Crystal; Space group; Case; Method; Result
Mg1 Pb3 Sn1 Te5; R3m, no. 160; ordering with R3m symmetry, 7% of pairs unlike; r²SCAN; "crystallographic density D_x 7.127 g/cm^3; avg. NN distance r_NN 3.176 Å; a 4.511 Å; length of lattice vector c 111.3 Å"
B8 Mn1 Re1; P2/m, no. 10; -; PET-OMat-S (machine-learned potential); bulk modulus B 261 GPa